Compound & Space group & Case & Theory & Remark & Density of states N(E) averaged over approximately EF ± 0.2 eV [states/eV per atom] & Average vF [10⁵ m/s] & Electron spin polarization in an energy window around EF [%] & Largest single-site spin moment (m_max) [Bohr magnetons] \\
\hline
Co1 Mn2 Sn1 & F4̄3m & under 15 GPa pressure & OFR2 & doubtful & 0.819 & 1.470 & 97.78 & 2.965 \\